Simulation summary

Within r2SCAN meta-GGA, interstitial Cu at the Σ7 (321)[-111] symmetric tilt grain boundary in diamond-cubic Si (q = +1, 1 solute atom per 1.66 nm²) (remark: not checked against measurements; no finite-size charge correction) is found to have an impurity segregation energy at the preferred site with respect to an interstitial position in bulk Si (negative = exothermic) of -0.48 eV.